Task: estimate the r2SCAN result for Mg4IrBi in C2/c.
Answer: first-neighbor distance r(Mg–Ir) 2.62 Å and first-neighbor distance r(Mg–Bi) 3.01 Å

Task: estimate the r2SCAN result for Sr2YAsO6 in Fm-3m.
Answer: first-neighbor distance r(As–O) 1.83 Å, first-neighbor distance r(Y–O) 2.19 Å and first-neighbor distance r(Sr–O) 2.85 Å

Task: estimate the r2SCAN+rVV10 result for Ra3GaN3 in P6_3/m.
Answer: first-neighbor distance r(Ga–N) 1.90 Å and first-neighbor distance r(Ra–N) 2.76 Å

Q: What does r2SCAN give for Ta6RuRh in I4/mmm?
A: The first-neighbor distance r(Ta–Rh) is 2.78 Å, the first-neighbor distance r(Ta–Ru) is 2.78 Å and the nearest-neighbour spacing d(Ta–Ta) is 2.82 Å.

Q: What does r2SCAN give for Li2SbAsS4 in Imma?
A: The first-neighbor distance r(As–S) is 2.62 Å, the first-neighbor distance r(Li–S) is 2.62 Å and the first-neighbor distance r(Sb–S) is 2.73 Å.

Q: What does r2SCAN+rVV10 give for AgGa2Se4 in I-4?
A: The first-neighbor distance r(Ga–Se) is 2.40 Å and the first-neighbor distance r(Ag–Se) is 2.59 Å.

Q: What does r2SCAN+rVV10 give for K2BaSnTe4 in I-42m?
A: The first-neighbor distance r(Sn–Te) is 2.79 Å, the first-neighbor distance r(Ba–Te) is 3.44 Å and the first-neighbor distance r(K–Te) is 3.44 Å.

Q: What does r2SCAN+rVV10 give for NaPbAs in P6_3mc?
A: The first-neighbor distance r(Pb–As) is 2.81 Å and the first-neighbor distance r(Na–As) is 2.94 Å.

Q: What does r2SCAN give for Y8CAs3S3 in R-3m?
A: The first-neighbor distance r(Y–C) is 2.57 Å, the first-neighbor distance r(Y–S) is 2.80 Å and the first-neighbor distance r(Y–As) is 2.81 Å.

Q: What does r2SCAN give for CoPd12Sn3 in P4/mmm?
A: The first-neighbor distance r(Co–Pd) is 2.72 Å, the nearest-neighbour spacing d(Pd–Pd) is 2.72 Å and the first-neighbor distance r(Pd–Sn) is 2.81 Å.

Task: estimate the r2SCAN result for Ba3Si4 in Immm.
Answer: nearest-neighbour spacing d(Si–Si) 2.42 Å and first-neighbor distance r(Ba–Si) 3.42 Å

Task: estimate the r2SCAN+rVV10 result for Tl2HgBr4 in C2/m.
Answer: first-neighbor distance r(Hg–Br) 2.59 Å and first-neighbor distance r(Tl–Br) 3.21 Å

Q: What does r2SCAN+U give for Na4CoPd3O8 in C2/m?
A: The first-neighbor distance r(Co–O) is 1.90 Å, the first-neighbor distance r(Pd–O) is 2.01 Å and the first-neighbor distance r(Na–O) is 2.26 Å.

Q: What does r2SCAN+rVV10 give for Na2ZrTeSe2 in C2/m?
A: The first-neighbor distance r(Zr–Se) is 2.66 Å, the first-neighbor distance r(Na–Se) is 2.91 Å and the first-neighbor distance r(Na–Te) is 2.93 Å.

Task: estimate the r2SCAN result for TiNi14Ga in P4/mmm.
Answer: nearest-neighbour spacing d(Ni–Ni) 2.46 Å, first-neighbor distance r(Ni–Ga) 2.49 Å and first-neighbor distance r(Ti–Ni) 2.49 Å

Q: What does r2SCAN give for K2Be(C2O4)2 in Pnma?
A: The first-neighbor distance r(C–O) is 1.22 Å, the first-neighbor distance r(Be–O) is 1.62 Å and the first-neighbor distance r(K–O) is 2.73 Å.

Q: What does r2SCAN give for Y2MnPd3Si4 in P-4m2?
A: The nearest-neighbour spacing d(Si–Si) is 2.34 Å, the first-neighbor distance r(Pd–Si) is 2.44 Å, the first-neighbor distance r(Mn–Si) is 2.49 Å and the first-neighbor distance r(Y–Si) is 3.10 Å.

Task: estimate the r2SCAN result for MgHf5Rh6 in Immm.
Answer: first-neighbor distance r(Hf–Rh) 2.77 Å and first-neighbor distance r(Mg–Rh) 2.82 Å

Q: What does r2SCAN give for YMnRuGe2 in I-4m2?
A: The first-neighbor distance r(Mn–Ge) is 2.46 Å, the first-neighbor distance r(Ru–Ge) is 2.46 Å and the first-neighbor distance r(Y–Ge) is 3.11 Å.

Q: What does r2SCAN give for LiYCl4 in I4_1/a?
A: The first-neighbor distance r(Li–Cl) is 2.37 Å and the first-neighbor distance r(Y–Cl) is 2.73 Å.

Task: estimate the r2SCAN result for Rb6RuF12 in R-3.
Answer: first-neighbor distance r(Ru–F) 1.87 Å and first-neighbor distance r(Rb–F) 2.63 Å

Task: estimate the r2SCAN result for CaTeF6 in Fm-3m.
Answer: first-neighbor distance r(Te–F) 2.08 Å and first-neighbor distance r(Ca–F) 2.25 Å

Q: What does r2SCAN give for Sc4NiIr2 in R-3m?
A: The first-neighbor distance r(Sc–Ir) is 2.72 Å and the first-neighbor distance r(Sc–Ni) is 2.77 Å.

Q: What does r2SCAN give for CsTlSbF5 in Cmcm?
A: The first-neighbor distance r(Sb–F) is 1.95 Å, the first-neighbor distance r(Tl–F) is 2.86 Å and the first-neighbor distance r(Cs–F) is 2.93 Å.